Computed values

r²SCAN gives the 24 In atoms in a-InGaZnO4 (low density, 5.53 g/cc) (non-defective cell, melt-quench realization 6) (remark: not checked against measurements; a learned potential made the glass) a mean initial-state In 1s BE shift of the 3 atoms with 4 O nearest neighbors (vs. the overall In mean) of 0.10 eV, a mean initial-state In 1s BE shift of the 11 atoms with 5 O nearest neighbors (vs. the overall In mean) of 0.00 eV and a mean initial-state In 1s BE shift of the 10 atoms with 6 O nearest neighbors (vs. the overall In mean) of -0.03 eV.